Computed values

[PBEsol+DMFT] Heusler MnCo2Si, +2% biaxial strain in the (111) plane, other dimensions held: computed bandgap = 0.00 eV; vs observed: unstrained MnCo2Si (full-Heusler, Fm-3m): band gap 0 eV (metallic, no gap)
[HSE06+D3] Bi3SbSe2Te4 (Pm), +2% biaxial strain in the (010) plane: a-axis length = 7.536 Å, lattice parameter b = 4.230 Å, c-axis length = 10.71 Å, calculated density = 7.092 g/cc, nearest-neighbor distance averaged over all atoms = 2.992 Å, smallest first-neighbour distance of selenium = 3.013 Å
[MACE-MPA-0 (machine-learned potential)] orthorhombic HfSn2GeO8 (Cmmm): average volume per atom = 11.9 Å^3/atom
[SCAN] D023 MnPd3, +2% biaxial strain in the (100) plane: N(E) within ~0.2 eV of E_F = 0.665 states/eV per atom, spin polarisation near the Fermi level = -34.84 %, largest single-site spin moment (m_max) = 4.195 μ_B; vs observed: unstrained MnPd3 (long-period Cu3Au-type superlattice, I4/mmm): ordered moment 4.1 μB (powder, for Mn, neutron diffraction)
[LMBJ] hexagonal RbScS2 (P6_3/mmc): computed bandgap = 2.79 eV
[r2SCAN+D3(BJ)] CF4 phase II, +1.5% biaxial strain in the (001) plane: elastic strain energy = 0.246 meV/atom, ⟨σ_∥⟩ (tension positive) = 0.212 GPa
[DFT-PBEsol] orthorhombic RbTe (Pbam), +2.4% uniaxial strain along [100] (remark: without LO-TO splitting): highest Γ-point phonon frequency = 159 cm-1
[WC] tetragonal Ba2BiI (P4/mmm): N(E) within ~0.2 eV of E_F = 0.131 states/eV per atom, modulus of rigidity (Hill average) = 13.13 GPa, E_Hill = 34.45 GPa, elastic constant C11 = 43.96 GPa, elastic constant C12 = 32.89 GPa, elastic constant C13 = 6.33 GPa
[DFT-HSE06] orthorhombic Fe7Ni (Pmmm): N(E) within ~0.2 eV of E_F = 0.365 states/eV per atom, spin polarisation near the Fermi level = -34.34 %, largest single-site spin moment (m_max) = 3.215 μ_B
[r2SCAN-L] monoclinic La4PdPt3Si4 (Cc): N(E) within ~0.4 eV of E_F = 0.642 states/eV per atom
[DFT-PBEsol] cubic CrCu7 (Fm-3m): N(E) within ~0.2 eV of E_F = 0.399 states/eV per atom, spin polarisation near the Fermi level = -19.39 %, modulus of rigidity (Hill average) = 51.94 GPa, E_Hill = 140.4 GPa, elastic constant C11 = 190.9 GPa, elastic constant C12 = 141.2 GPa
[MS-B86bl] AlNi (C2/m), -1.5% biaxial strain in the (001) plane: N(E) within ~0.2 eV of E_F = 0.365 states/eV per atom
[DFT-PBEsol] orthorhombic RuCo2GeSi2 (Amm2), -1% uniaxial strain along [001]: a-axis length = 2.870 Å, lattice parameter b = 4.051 Å, c-axis length = 12.00 Å, calculated density = 8.276 g/cc, nearest-neighbor distance averaged over all atoms = 2.425 Å, smallest first-neighbour distance of silicon = 2.397 Å
[rMGGAC] tetragonal Sr3MgZr4O12 (P-42m): computed bandgap = 4.49 eV
[DFT-PBEsol] orthorhombic Sc2Se2Te (Immm): average volume per atom = 25.8 Å^3/atom
[DFT-r2SCAN] rhombohedral MgHgSe2 (R3m): m_e* = 0.08 m_0
[DFT-HSE06] In2Al5P6As (R3m), -0.75% biaxial strain in the (11-20) plane: computed lowest direct bandgap = 2.744 eV, elastic strain energy = 1.341 meV/atom, ⟨σ_∥⟩ (tension positive) = -1.277 GPa
[DFT-r2SCAN] MoTlO4 (Cmmm): compression modulus = 175 GPa
[MACE-MPA-0 (machine-learned potential)] hexagonal Ti6CoGa2 (P-62m): E_form = -0.37 eV atom⁻¹
[DFT-r2SCAN] tetragonal BaNiSnGe2 (I4mm): N(E) within ~0.2 eV of E_F = 0.369 states/eV per atom
[DFT (LDA)] monoclinic BaMnSb2O8 (C2/m), spins 120° spiral: computed bandgap = 0.52 eV
[DFT (LDA)] orthorhombic Ga2AlPAs2 (Imm2), -3% biaxial strain in the (010) plane: elastic strain energy = 20.79 meV/atom, ⟨σ_∥⟩ (tension positive) = -5.226 GPa
[WC] tetragonal BaVCoP2 (I-4m2), at 6 GPa: magnetic moment = 0.09 μ_B/atom
[PET-OMAD-S (machine-learned potential)] orthorhombic HfV2Ta6C6 (Immm), -2.4% biaxial strain in the (010) plane: elastic strain energy = 21.78 meV/atom, ⟨σ_∥⟩ (tension positive) = -12.06 GPa